Formula  Symmetry  Case  Method  Remark  Result
zinc telluride (ZnTe)  F-43m  germanium atom occupying a zinc lattice site, in its lowest form at each charge  hybrid DFT (HSE06)  not checked against measurements  Fermi level above EV at which the stable charge state changes between +2 and +1, for a hydrostatic volume change of -1.5% 0.528 eV; Fermi level above EV at which the stable charge state changes between +2 and +1, for a hydrostatic volume change of +1.5% 0.537 eV; defect level E(+2/+1) − Ev, (001) biaxial strain of -2% 0.466 eV; defect level E(+2/+1) − Ev, (001) biaxial strain of +2% 0.439 eV; (+2/+1) charge transition level above the VBM at -1% strain under uniaxial stress along [110] 0.481 eV; (+2/+1) charge transition level above the VBM at +1% strain under uniaxial stress along [110] 0.507 eV
sinoite (Si2N2O)  -  silicon vacancy, in its lowest form at each charge  hybrid DFT (HSE06)  a doubtful state; the supercell may bias an open shell's anisotropy; not checked against measurements  Fermi level above EV at which the stable charge state changes between +1 and 0, for a hydrostatic volume change of -1.5% 1.238 eV; Fermi level above EV at which the stable charge state changes between +1 and 0, for a hydrostatic volume change of +1.5% 1.228 eV; defect level E(+1/0) − Ev, (001) biaxial strain of -2% 1.309 eV; defect level E(+1/0) − Ev, (001) biaxial strain of +2% 1.239 eV; (+1/0) charge transition level above the VBM at -1% strain under uniaxial stress along [100] 1.265 eV; (+1/0) charge transition level above the VBM at +1% strain under uniaxial stress along [100] 1.194 eV